Calculated properties

## amorphous ternary oxide containing indium and zinc in a mole ratio of 2 to 1, In atom (neighbours O at 2.11, 2.14 and 2.19 Å; H at 1.91 Å; nearest metal Zn at 3.06 Å; 1.91 Å from the defect) with the most spin in its sphere at an O vacancy holding one H (charge 0; as H on metal; the missing O was bonded to 3 In; nearest metals In at 2.0 Å, In at 2.0 Å, In at 2.7 Å, In at 3.4 Å and In at 3.5 Å)
LAK on r2SCAN geometries results
remark: not checked against measurements; a learned potential made the glass; it may ionize in a larger cell; the isotropic part lacks core polarization; this form is never the stable one in HSE06
¹¹⁵In Fermi contact hyperfine coupling: 2535 MHz
principal ¹¹⁵In hyperfine coupling constant of least magnitude: 2443 MHz
intermediate-magnitude principal value of the ¹¹⁵In hyperfine tensor: 2447 MHz
largest-magnitude eigenvalue of the In-115 hyperfine matrix: 2716 MHz

## shorted capacitor of monoclinic (P21/c) HfO2 (001) between Si-ended CoSi2(001) electrodes, 8 cation planes thick, clamped to the polar phase's lattice, twofold axis a along the polar phase's long axis, fluorite-type CoSi2 strained to fit the film, abrupt single-domain model
PBEsol on r2SCAN+rVV10 geometries results
remark: not checked against measurements; the electrode is strained by up to 5.6%
change in the capacitor's total energy on going from the polar film to this phase: -35 meV per formula unit
part of the energy relative to the polar capacitor that comes from the two interfaces and the field: 0.18 J/m²